We ran r2SCAN meta-GGA on ScMgGa [P6₃/mmc] and found that its volume is 19.6 Å³/atom.